Computed values

Crystal & Space group & System & Theory & E$_{surf}$ [J m⁻²] \\
\hline
(010)-oriented dinickel boride surface & Pnma, #62 & 9.6 Å film & r2SCAN & 2.49 \\